Task: estimate the PBEsol+U result for the magnesium vanadium chloride MgVCl6 [R-3] (on the lattice of MgCrCl6).
Answer: net spin moment 0.12 Bohr magnetons per atom